According to r2SCAN+rVV10, a freestanding (101)-oriented ZrO2 thin film 8 cation layers thick, cut from the ferroelectric orthorhombic Pca2_1 phase (polar axis: c, cell area: 37 Å², HCl uptake: 1 per face per cell, face labels: as-cut polarization) (remark: not checked against measurements; the film left that phase as it relaxed, and what it became depends on the search) has a relaxation of the metal-layer spacing d_1,2 compared with the bulk crystal (first layer on the positive side of the polarization) of -19.3 %, a relaxation of the metal-layer spacing d_2,3 compared with the bulk crystal (first layer on the positive side of the polarization) of 16.0 %, a relaxation of the metal-layer spacing d_3,4 compared with the bulk crystal (first layer on the positive side of the polarization) of -14.2 %, a relaxation of the metal-layer spacing d_4,5 compared with the bulk crystal (first layer on the positive side of the polarization) of 12.8 %, a relaxation of the metal-layer spacing d_5,6 compared with the bulk crystal (first layer on the positive side of the polarization) of -12.7 % and a relaxation of the metal-layer spacing d_6,7 compared with the bulk crystal (first layer on the positive side of the polarization) of 13.5 %.
According to r2SCAN+rVV10, an unsupported ultrathin film of alpha-phase Al2O3 (corundum, R-3c) consisting of 6 cation layers parallel to (11-20) (Miller indices referred to a 4.8 × 4.8 × 13.0 Å cell, 2 HCl adsorbed per 36 Å² surface cell on each side) (remark: not checked against measurements) has a cation interlayer relaxation Δd_1,2 vs. bulk (counted from the surface inward, top and bottom averaged) of 0.8 %, a cation interlayer relaxation Δd_2,3 vs. bulk (counted from the surface inward, top and bottom averaged) of 0.1 % and a cation interlayer relaxation Δd_3,4 vs. bulk (counted from the surface inward, top and bottom averaged) of 0.0 %.